{"compound": "bare Cu(111)", "system": "reaction Ru(EtCp)2 → C14H17Ru* + H* (by C-H scission; Ru(EtCp)2 = bis(ethylcyclopentadienyl)ruthenium) at a full inhibitor layer of butylsilane (bound by SiH3(nBu) → SiC4H11* + ½ H2; 6.1 per nm²), 1.48 nm² cell", "method": "optB88-vdW//r²SCAN+rVV10", "remark": "not checked against measurements; a surface atom is drawn up, over an unknown barrier; from a constrained structure, not a true saddle", "TS energy relative to separated reactants [eV]": 4.14, "activation barrier from the adsorbed state [eV]": 4.82, "ΔETS, inhibited minus uninhibited surface, each at its best site [eV]": 3.96}
{"compound": "fluorine-functionalized amorphous Al2O3 at a coverage of 7.2 F/nm²", "system": "tetrakis(ethylmethylamido)hafnium adsorbed, A = 2.22 nm² per cell", "method": "rev-vdW-DF2//r²SCAN+rVV10", "remark": "not checked against measurements; includes a rearrangement of the surface; one patch of a glass that a learned potential made; the slab has a lower form", "adsorption energy of the intact molecule, negative when bound [eV]": -2.65}
{"compound": "bare W(110) slab", "system": "reaction [C4H9S]* + AlCl3 → Cl* + [C4H9S]AlCl2* at a full inhibitor layer of butanethiol (bound by BuSH → C4H9S* + ½ H2; 6.1 per nm²), less one molecule per cell,, A = 1.48 nm² per cell", "method": "r²SCAN+rVV10", "remark": "not checked against measurements; other bonds change too; the reference layer relaxed to a lower form", "reaction energy from the separated reactants to the adsorbed products [eV]": -1.57, "reaction energy to the fully separated products, referenced to the separated reactants [eV]": 1.45}
{"compound": "(0001) surface of wurtzite CoO bearing 5.7 bridging OH groups per square nanometre, representing cobalt native oxide", "system": "MoO2Cl2 adsorbed on a full inhibitor layer of acetylacetone (enol) (bound by Hacac + OH* → C5H7O2* + H2O; 2.8 per nm²), less one molecule per cell,, A = 1.40 nm² per cell", "method": "rev-vdW-DF2//r²SCAN+rVV10", "remark": "not checked against measurements; includes a rearrangement of the surface; this method nearly closes the oxide's gap", "adsorption energy of the intact molecule, negative when bound [eV]": -2.97}
{"compound": "amorphous SiO2 with 4.1 OH per nm²", "system": "Mo(CO)6 adsorbed on a full inhibitor layer of (dimethylamino)dimethyl(octyl)silane (bound by SiMe2(nOct)(NMe2) + H* → SiC10H23* + C2H7N; 2.8 per nm²), 1.45 nm² cell", "method": "transition-state theory on rev-vdW-DF2//r²SCAN+rVV10", "remark": "not checked against measurements; one patch of a glass that a learned potential made; the slab has a lower form; with estimated vibrations", "activation energy of non-dissociative desorption at 250 °C (Arrhenius) [eV]": 0.54, "common logarithm of k_des in s⁻¹ for the molecularly adsorbed species leaving intact at 150 °C": 9.9, "common logarithm of k_des in s⁻¹ for the molecularly adsorbed species leaving intact at 250 °C": 11.2, "common logarithm of k_des in s⁻¹ for the molecularly adsorbed species leaving intact at 350 °C": 12.0}
{"compound": "amorphous MoO3, OH coverage 4.1 nm⁻² (native MoOx model)", "system": "reaction C4H9S* + H2O → BuSH + OH* at a full inhibitor layer of butanethiol (bound by BuSH + OH* → C4H9S* + H2O; 4.1 per nm²), supercell area 1.46 nm², p_gas = 10 Pa", "method": "transition-state theory on optB88-vdW//r²SCAN+rVV10", "remark": "r2SCAN+rVV10 missed its lab check on layers' densities and losses; an upper limit; from a constrained structure, not a true saddle; one patch of a glass that a learned potential made; the loss may only thin the layer; with estimated vibrations", "log10(r_net / s⁻¹) per site at 150 °C, competing reactions neglected": -7.4, "log10(r_net / s⁻¹) per site at 250 °C, competing reactions neglected": -5.4, "log10(r_net / s⁻¹) per site at 350 °C, competing reactions neglected": -4.0, "log10(r_net / s⁻¹) per site at 450 °C, competing reactions neglected": -2.9}
{"compound": "bare Ru(0001) slab", "system": "reaction Al(iBu)3 → Al(iBu)2* + iBu* (Al(iBu)3 = triisobutylaluminium) at a full inhibitor layer of (dimethylamino)trimethylsilane (bound by SiMe3(NMe2) → SiC5H14N* + ½ H2; 1.9 per nm²), less one molecule per cell,, supercell area 1.57 nm², p_gas = 10 Pa", "method": "transition-state theory on r²SCAN+rVV10", "remark": "not checked against measurements; from a constrained structure, not a true saddle; with estimated vibrations", "log10(k_−1/s⁻¹) for the reverse step at 250 °C": 8.1, "log10 of the reaction probability per impingement at T = 250 °C": 0.0}
{"compound": "a-HfO2 slab with 6.7 surface OH per nm²", "system": "reaction OH* + Hhfac → hfac* + H2O (Hhfac = hexafluoroacetylacetone (enol)), supercell area 1.19 nm², p_gas = 10 Pa", "method": "transition-state theory on optB88-vdW//r²SCAN+rVV10", "remark": "r2SCAN+rVV10 missed its lab check on sticking probabilities; one patch of a glass that a learned potential made; other bonds change too", "log10(r_net / s⁻¹) per site at 250 °C, competing reactions neglected": 4.2, "log10(r_net / s⁻¹) per site at 350 °C, competing reactions neglected": 4.1, "log10(r_net / s⁻¹) per site at 450 °C, competing reactions neglected": 4.0}
{"compound": "4H-SiC(0001) surface with each outermost Si atom capped by a single H", "system": "reaction Ru(dmbd)(CO)3 → Ru(dmbd)(CO)2* + CO (Ru(dmbd)(CO)3 = tricarbonyl(2,3-dimethylbutadiene)ruthenium), supercell area 0.98 nm², p_gas = 10 Pa", "method": "transition-state theory on r²SCAN+rVV10", "remark": "this method missed its lab check on sticking probabilities; on the hexagonally stacked one of this polytype's two terraces", "log10(r_net / s⁻¹) per site at 150 °C, competing reactions neglected": -16.5, "log10(r_net / s⁻¹) per site at 250 °C, competing reactions neglected": -13.3, "log10(r_net / s⁻¹) per site at 350 °C, competing reactions neglected": -11.2, "log10(r_net / s⁻¹) per site at 450 °C, competing reactions neglected": -9.6}
{"compound": "bare Co(0001)", "system": "reaction C5H14NSi* + H2O → SiMe3(NMe2) + OH* at a full inhibitor layer of (dimethylamino)trimethylsilane (bound by SiMe3(NMe2) → SiC5H14N* + ½ H2; 2.0 per nm²), 1.47 nm² cell", "method": "optB88-vdW//r²SCAN+rVV10", "remark": "r2SCAN+rVV10 missed its lab check on layers' densities and losses", "activation barrier from the adsorbed state [eV]": 0.85, "TS energy relative to separated reactants [eV]": 0.39, "largest barrier from a minimum on the path itself [eV]": 0.85, "reaction energy from the separated reactants to the adsorbed products [eV]": -0.94, "reaction energy to the fully separated products, referenced to the separated reactants [eV]": 0.04, "reaction energy for desorption of the gaseous product [eV]": 0.99}
{"compound": "clean TiN(100) surface", "system": "reaction Ru(tmm)(CO)3 → Ru(tmm)(CO)2* + CO* (Ru(tmm)(CO)3 = tricarbonyl(trimethylenemethane)ruthenium) at a full inhibitor layer of isopropanol (bound by iPrOH → C3H7O* + ½ H2; 5.0 per nm²), less one molecule per cell,, A = 1.78 nm² per cell", "method": "rev-vdW-DF2//r²SCAN+rVV10", "remark": "not checked against measurements", "reaction energy from the separated reactants to the adsorbed products [eV]": 0.68}
{"compound": "bare cubic TaN(100), distorted", "system": "reaction RuCpEt(CO)2 → RuC9H10O2* (in which its C bonds to the surface's N; RuCpEt(CO)2 = dicarbonyl(cyclopentadienyl)(ethyl)ruthenium), 1.54 nm² cell", "method": "rev-vdW-DF2//r²SCAN+rVV10", "remark": "r2SCAN+rVV10 missed its lab check on barriers; a structure isn't fully relaxed; its electronic state is in doubt; the ideal slab's distortion is peculiar to this cell", "activation barrier from the adsorbed state [eV]": 0.91, "TS energy relative to separated reactants [eV]": -1.62}
{"compound": "bare Mo(110) slab", "system": "reaction Ta(NtBu)(NMe2)3 → Ta(NtBu)(NMe2)2* + NMe2* (Ta(NtBu)(NMe2)3 = (tert-butylimido)tris(dimethylamido)tantalum) at a full inhibitor layer of butanethiol (bound by BuSH → C4H9S* + ½ H2; 5.9 per nm²), less one molecule per cell,, supercell area 1.54 nm², p_gas = 10 Pa", "method": "transition-state theory on rev-vdW-DF2//r²SCAN+rVV10", "remark": "not checked against measurements; from a constrained structure, not a true saddle; its electronic state is in doubt; the inhibitors move aside, over an unknown barrier; with estimated vibrations", "log10 k_fwd (k_fwd in s⁻¹, adsorbed reactant) at 250 °C": -49.3}
{"compound": "disordered RuO2 layer on Ru(0001), with 3.8 OH per nm² (a model of ruthenium's native oxide)", "system": "reaction Ru(EtCp)2 → C14H17Ru* + H* (by C-H scission; Ru(EtCp)2 = bis(ethylcyclopentadienyl)ruthenium) at a full inhibitor layer of butylphosphonic acid (bound by BuPO3H2 + OH* → PC4H10O3* + H2O; 3.8 per nm²), less one molecule per cell,, 1.57 nm² cell, gas at 10 Pa", "method": "transition-state theory on r²SCAN+rVV10", "remark": "not checked against measurements; a higher saddle may lie on the way; an unconfirmed saddle; its electronic state is in doubt; one patch of a glass that a learned potential made; the product can fall back, so it assumes a further step that takes 1 s; the reference layer relaxed to a lower form; with estimated vibrations", "log10(r_net / s⁻¹) per site at 150 °C, competing reactions neglected": -24.0, "log10(r_net / s⁻¹) per site at 250 °C, competing reactions neglected": -22.2, "log10(r_net / s⁻¹) per site at 350 °C, competing reactions neglected": -20.9}
{"compound": "disordered-RuO2-terminated Ru(0001), 3.8 OH per nm² (a model of ruthenium's native oxide), versus amorphous SiO2, 4.1 OH per nm²", "system": "initial uptake of dichlorobis(cyclopentadienyl)hafnium with no inhibitor, under 10 Pa of precursor", "method": "transition-state theory on r²SCAN+rVV10 (no better than guessing on published processes)", "remark": "this method missed its lab check on sticking probabilities; first steps on ideal surfaces, not a film's selectivity; one patch of a glass that a learned potential made; the reference surface relaxed to a lower form; the slab has a lower form; this approach missed its lab check on selectivity; uptake on SiO2 may be too low", "base-10 logarithm of the oxidized-Ru-to-SiO2 uptake rate ratio at 250 °C": 3.0, "base-10 logarithm of the oxidized-Ru-to-SiO2 uptake rate ratio at 350 °C": 3.6}
{"compound": "hydroxylated hexagonal La2O3(0001), with 10.0 OH per nm²", "system": "reaction [C4H9S]* + HfCl4 → Cl* + [C4H9S]HfCl3 at a full inhibitor layer of butanethiol (bound by BuSH + OH* → C4H9S* + H2O; 5.8 per nm²), less one molecule per cell,, 1.20 nm² cell, gas at 10 Pa", "method": "transition-state theory on rev-vdW-DF2//r²SCAN+rVV10", "remark": "not checked against measurements; from a constrained structure, not a true saddle; other bonds change too; the slab has a lower form; the surface has many forms, and lower ones may exist; the true top may be higher; with estimated vibrations", "log10 k_fwd (k_fwd in s⁻¹, adsorbed reactant) at 250 °C": 0.9}
{"compound": "Si0.5Ge0.5(100), with OH on each dimer's Si and H on its Ge, on alternate sides of the row", "system": "reaction MoO2Cl2 → MoOCl2(H)* + O* (in which the surface's Si-Ge bond parts, with what it took from the surface in brackets, with further changes of bonds), 1.22 nm² cell, gas at 10 Pa", "method": "transition-state theory on HSE06-D3(BJ)//r²SCAN+rVV10", "remark": "r2SCAN+rVV10 missed its lab check on sticking probabilities; a lower, reacted state exists; one random arrangement of the alloy; with estimated vibrations", "log10 k_fwd (k_fwd in s⁻¹, adsorbed reactant) at 250 °C": 2.1}
{"compound": "Si(100)-(2×1) surface with one NH2 and one H per dimer and all NH2 groups aligned on one side of the row", "system": "HfCl4 adsorbed on a full inhibitor layer of butanethiol (bound by BuSH + NH2* → C4H9S* + NH3; 3.4 per nm²), less one molecule per cell,, A = 1.18 nm² per cell", "method": "transition-state theory on rev-vdW-DF2//r²SCAN+rVV10", "remark": "not checked against measurements; with estimated vibrations", "activation energy of non-dissociative desorption at 250 °C (Arrhenius) [eV]": 1.25, "common logarithm of k_des in s⁻¹ for the molecularly adsorbed species leaving intact at 150 °C": 3.3, "common logarithm of k_des in s⁻¹ for the molecularly adsorbed species leaving intact at 250 °C": 6.2, "common logarithm of k_des in s⁻¹ for the molecularly adsorbed species leaving intact at 350 °C": 8.1}
{"compound": "amorphous WO3 with 4.1 OH per nm² (a model of tungsten's native oxide), carrying the product of O-H* + RuCp2 → O-Ru(C5H5)* + CpH", "system": "H2 adsorbed, supercell area 1.46 nm², p_gas = 10 Pa", "method": "transition-state theory on HSE06-D3(BJ)//r²SCAN+rVV10", "remark": "not checked against measurements; one patch of a glass that a learned potential made; the precursor's own reaction is doubtful", "log10 of the fractional coverage of physisorbed or chemisorbed intact molecules in equilibrium with the gas at 250 °C, not counting reactions": -6.8}
{"compound": "amorphous Si3N4 with 4.3 NH2 and 4.3 NH per nm²", "system": "reaction [C6H12BO2]* + Ru(tmm)(CO)3 → [C6H12BO2]Ru(tmm)(CO)2* + CO (Ru(tmm)(CO)3 = tricarbonyl(trimethylenemethane)ruthenium) at a full inhibitor layer of pinacolborane (bound by HBpin + H* → BC6H12O2* + H2; 1.7 per nm²), 1.16 nm² cell, gas at 10 Pa", "method": "transition-state theory on r²SCAN+rVV10", "remark": "not checked against measurements; its edge-sharing tetrahedra may be unusually reactive; one patch of a glass that a learned potential made; the slab has a lower form; with estimated vibrations", "log10(r_net / s⁻¹) per site at 150 °C, competing reactions neglected": -20.1, "log10(r_net / s⁻¹) per site at 250 °C, competing reactions neglected": -16.3, "log10(r_net / s⁻¹) per site at 350 °C, competing reactions neglected": -13.7}
{"compound": "clean CoSi2(111) terminated by a Si-Co-Si trilayer", "system": "reaction HfCl4 → HfCl3* + Cl* at a full inhibitor layer of aniline (bound by aniline → C6H6N* + H*; 3.6 per nm²), less one molecule per cell,, A = 1.10 nm² per cell", "method": "optB88-vdW//r²SCAN+rVV10", "remark": "not checked against measurements; an unconfirmed saddle", "TS energy relative to separated reactants [eV]": -1.04, "activation barrier from the adsorbed state [eV]": 0.15, "ΔETS, inhibited minus uninhibited surface, each at its best site [eV]": -0.22}